Simulation summary

Compound  Symmetry  Case  Functional  Remark  p contribution to the site's PAW-sphere spin magnetisation [electrons]
monoclinic HfO2  P21/c  Rh on Hf's site, charge -2, spin 1/2, about C1 symmetry, nucleus: O with 2 Hf at 1.98 Å and 1 Rh at 2.20 Å, 2.2 Å from the atom with the most spin  HSE06 hybrid DFT  -  0.077
alpha-Al2O3  R-3c, rhombohedral  Ge_Al–Ca_Al, charge -1, spin 1/2, about C3 symmetry, nucleus: O with 4 Al at 1.82 to 2.00 Å, 4.23 Å from the atom with the most spin, mean of 3 alike  HSE06 hybrid DFT  this charge is never the stable one  0.003